Calculated properties

According to GGA-PBE, the (0 1 0) facet of ordered NbAs$_{0.5}$P$_{0.5}$ [Imm2, orthorhombic] (6.9 Å film) has an average nearest-neighbour interatomic distance of 2.514 angstrom, a slab thickness d between the centres of the outermost atoms of 5.609 angstrom and a shortest interatomic distance d$_{min}$ of 2.470 angstrom.
At the LDA level, the Fe$_{\mathrm{Al}}$ defect in ordered Al$_{0.5}$Ga$_{0.5}$P [P-4m2, tetragonal] (10% Fe) (remark: doubtful: the moment doesn't fit the electron count, so bands are partly filled on this k-mesh) shows a total spin magnetic moment of the cell of 3.832 μ_B and a maximum spin magnetic moment on a single atom of 2.514 μ_B.
According to HSE06@PBE, the (1 1 0) facet of zircon-type hafnium silicate (4.6 Å film) has a theoretical direct gap E$_{g}$,dir of 5.791 eV.
At the HSE level, the (11-20) facet of ordered Ge$_{0.75}$Si$_{0.25}$ [P3m1, trigonal] (5.9 Å film, hydrogen-capped) shows an E$_{vac}$ − E$_{VBM}$ of 5.46 eV.
At the LDA level, CsKAg2O2 [Immm] (remark: doubtful) shows a directionally averaged hole effective mass (harmonic mean) of 2.543 m_e.
According to r2SCAN+D3(BJ), a freestanding sheet of nickel gallium sulfide (NiGa$_{2}$S$_{4}$) [P-3m1, trigonal] (1 layer) (remark: not the ground state) has a maximum spin magnetic moment on a single atom of 1.386 μ_B.
At the PBE0@PBE level, SnZnTe$_{2}$ [R3m, rhombohedral] shows a theoretical direct gap E$_{g}$,dir of 0.883 eV.
At the MACE-MPA-0 (machine-learned potential) level, the (0001) facet of MnCu$_{2}$ [P-3m1, trigonal] (12.5 Å film) shows a surface energy of 1.35 J/m2.
At the LDA level, the (11-20) surface of δ-WN [P-6m2] (4.3 Å film) shows an average DOS within approximately ±0.2 eV of the Fermi level of 0.653 states/eV per atom.
According to PET-MAD-S 1.6 (machine-learned potential), the (11-20) facet of zinc metagermanate ilmenite (10.0 Å film) has a surface energy of 1.41 J/m2.
According to rev-vdW-DF2, a sheet of SnBi2Se2Te2 [R3m] (2 layers) has a theoretical bandgap energy of 0.00 eV.
At the GGA-PBE level, Ta$_{6}$C$_{2}$N [P312, trigonal] shows a density of 15.06 g/cc, an average nearest-neighbour interatomic distance of 2.176 angstrom, an a-axis length of 5.380 angstrom, a lattice parameter c of 4.943 angstrom, a N–neighbour distance averaged over the 6 closest atoms of 2.174 angstrom and a C–neighbour distance averaged over the 6 closest atoms of 2.182 angstrom.